Computed values

| Compound | Case | Method | Remark | log10 of the forward rate constant in s⁻¹ at 200 °C | log10 of the forward rate constant in s⁻¹ at 300 °C | log10 of the forward rate constant in s⁻¹ at 400 °C | log10 of the reverse rate constant in s⁻¹ at 300 °C, per site at unit coverages |
|---|---|---|---|---|---|---|---|
| MoO2F* dissociation to MoOF* + O* at the (111) surface of molybdenum | - | harmonic transition-state theory on optB88-vdW//rev-vdW-DF2 | the same calculation in rev-vdW-DF2 missed its lab check on barriers | 3.4 | 5.2 | 6.4 | 8.4 |
| the reaction Si(CH3)(OC(CH3)(CHC(CH3)(O)))* → acac* + SiCH3* on Ru(0001) | acac: acetylacetonate | harmonic transition-state theory on optB88-vdW//rev-vdW-DF2 | the same calculation in rev-vdW-DF2 missed its lab check on barriers | 7.8 | 8.8 | 9.6 | 8.3 |